Computed values

InGaZnO4 (amorphous, quench rate = 270 K/ps), O atom (bonded to 2 In, 1 Ga and 1 Zn; 3.34 Å from the defect) at an O vacancy (charge 0; the missing O was bonded to 3 In and 1 Ga; nearest metals In at 1.5 Å, In at 2.1 Å, In at 2.4 Å, Ga at 2.8 Å and In at 3.7 Å) by r2SCAN (remark: such values missed their lab check; a learned potential made the glass) → nuclear quadrupole coupling constant C_Q of ¹⁷O 3.32 MHz, ηQ 0.84
RuO(chd)* → RuO* + chd* on the Ru(10-15) surface, chd: 1,3-cyclohexadiene by r2SCAN+rVV10//rev-vdW-DF2 (remark: the same calculation in rev-vdW-DF2 missed its lab check) → reaction barrier measured from the adsorbed reactant 0.60 eV
monoclinic P21/c HfO2 with 18.8% cation-site Cr doping and 4.69% of O sites vacant for charge compensation, fully relaxed Hf26Cr6O61 supercell, one special quasi-random structure by r2SCAN+rVV10 → Bader charge of Cr (average) 1.85 e, Bader charge of Hf (average) 2.71 e, Bader charge of O (average) -1.34 e
Pca2₁ HfO2 with 3.12% Sr on cation sites, compensated by vacancies on 1.56% of O sites, (111) film, -3% biaxial strain, Hf31SrO63 SQS cell, homogeneous polarization switching with polar and spacer layers interchanged by HSE06 on r2SCAN+rVV10 geometries → calculated VBM–CBM gap (at the transition state) 5.44 eV